First-principles data

formula; case; method; remark; enthalpy of reaction at 298 K [kJ mol⁻¹]
the gas-phase reaction Hf(MeCp)2(CH3)2 + cyclo[NHSiH2NHSiH2] → Hf(NHSiH2NHSiH2(cyclo[C(CH3)CHCHCHCH]))(MeCp)(CH3)2; "second reactant: a molecular model of a silazane ring of two Si; surface modeled: silicon nitride"; r2SCAN-D4//ωB97X-D3(BJ); "not checked against measurements; the new group bends back onto the metal, which a surface may not allow; a structure keeps a stray imaginary mode"; 10.7